Simulation summary

Q: What does r2SCAN+rVV10 give for the Te_S defect (next to 1 Cu and 3 Ti) in Cu2Ti3CrS8 (copper titanium chromium sulfide) (R-3m) (1 out of 16) (remark: not the ground state; doubtful)?
A: The spin polarization near the Fermi level is -8.56 % and the net spin magnetisation per cell is 5.274 Bohr magnetons.

Task: estimate the r²SCAN result for the (101) surface plane of V5GaGe2 (vanadium gallium germanide) (I4/mcm) (8.5 Å thick film).
Answer: surface formation energy 2.08 J/m2

Q: What does PET-OMat-S (machine-learned potential) give for LaRhP (P63/mmc)?
A: The elastic modulus C44 is 22.96 GPa, the ν_VRH is 0.391, the isotropic aggregate V_P is 4.488 km s⁻¹, the aggregate shear-wave velocity V_S is 1.902 km s⁻¹ and the θ_D from elastic constants is 233.1 K.

Task: estimate the r²SCAN result for VW8 (I4/mmm).
Answer: a-axis length 9.446 Å, lattice parameter c 3.152 Å, ρ 17.97 g/cm3, average distance from each atom to its closest neighbor 2.716 Å and smallest interatomic separation 2.712 Å

Task: estimate the LDA result for the (11-20) surface plane of CdGaAsS (R3m) (16.2 Å thick film).
Answer: theoretical VBM–CBM gap 0.97 eV

Task: estimate the LDA result for Ca4PBr5 (C2/m).
Answer: directionally averaged hole effective mass (harmonic mean) 0.820 m₀

Task: estimate the LAK result for BAl4PSb2As2 (Pm) (remark: doubtful: it includes the strain energy of another functional's geometry).
Answer: E_f -0.20 eV/atom

Task: estimate the HSE12 result for Fe2RhPd (P4/mmm).
Answer: DOS near E_F (about ±0.4 eV) 0.357 states/eV per atom and largest atomic spin magnetic moment 3.734 Bohr magnetons

Task: estimate the r²SCAN result for a (11-20)-oriented film of Cs3Rb3Bi2 intermetallic (t ≈ 10 Å, outermost Cs atoms replaced with Na) (remark: doubtful: the gap is so narrow that the bands may be crossed or inverted).
Answer: theoretical minimum direct energy gap 0.069 eV

Q: What does HSE12s give for the (110) surface plane of MnSn4Te5 (manganese tin telluride) (I4) (6.9 Å thick film) (remark: not the ground state)?
A: The IP is 4.61 eV.

Task: estimate the HSE result for a (110)-oriented film of CsH2N (thickness: approx. 10 Å, indexing: ordered cell).
Answer: theoretical VBM–CBM gap 2.76 eV

Task: estimate the GAM result for the (010) surface of Au4Cu5Zn (C2/m) (5.8 Å film) (remark: doubtful: it includes the strain energy of another functional's geometry).
Answer: surface formation energy 0.99 J/m2

Q: What does r²SCAN give for the neutral Cs_i defect in Cs3H2F (P-3m1) (24-atom host supercell)?
A: The net spin magnetisation per cell is 1 Bohr magnetons and the largest atomic spin magnetic moment is 0.035 Bohr magnetons.

Task: estimate the HSE result for the (11-20) surface plane of SrLaZn2Si2 (strontium lanthanum zinc silicide) (P-3m1) (10.5 Å thick film).
Answer: DOS near E_F (about ±0.2 eV) 0.401 states/eV per atom

Q: What does HSE give for the (11-20) surface plane of RaCa2As2 (radium calcium arsenide) (P-3m1) (4.9 Å thick film)?
A: The theoretical minimum direct energy gap is 1.674 eV.

Task: estimate the LDA result for the (001) surface of RhSbS (P213) (12.0 Å film).
Answer: IP 5.09 eV

Q: What does HSE06+D3(BJ) give for WMo2S3Se3 (P3m1)?
A: The theoretical maximum bandgap in the neighbourhood of the Fermi energy is 1.257 eV and the theoretical energy gap between occupied and unoccupied states is 1.257 eV.

Task: estimate the GGA-PBEsol result for the (10-10) surface plane of Ca2CdO3 (calcium cadmium oxide) (P-3m1) (8.8 Å thick film).
Answer: IP 3.51 eV

Q: What does GGA-PBEsol give for the (001) surface plane of scheelite TmVO4 (5.5 Å thick film)?
A: The average distance from each atom to its closest neighbor is 1.795 Å, the z_max − z_min of the slab's atomic positions is 4.521 Å and the smallest interatomic separation is 1.682 Å.

Task: estimate the r²SCAN result for the (110) surface plane of TaIr intermetallic (P4/mmm) (4.0 Å thick film).
Answer: surface formation energy 3.03 J/m2

Q: What does HSE give for the (111) surface plane of Y6Al2C (yttrium aluminum carbide) (Fm-3m) (22.1 Å thick film)?
A: The theoretical VBM–CBM gap is 0.00 eV.

Q: What does r²SCAN give for the Hf_Zn defect in chalcopyrite ZnSiP2 (1 out of 8)?
A: The largest atomic spin magnetic moment is 0.719 Bohr magnetons.

Q: What does PET-OMAD-S (machine-learned potential) give for Ag5Te2S (C2/c)?
A: The shear modulus (VRH average) is 8.60 GPa, the Young's modulus E in the Hill approximation is 23.84 GPa, the maximum zone-centre vibrational frequency of the computational cell is 320.6 1/cm, the ν_VRH is 0.387, the isotropic aggregate V_P is 2.561 km s⁻¹ and the aggregate shear-wave velocity V_S is 1.099 km s⁻¹.

Q: What does HSE12 give for Sc2Zr3Co2 intermetallic (P-1)?
A: The DOS near E_F (about ±0.4 eV) is 0.737 states/eV per atom.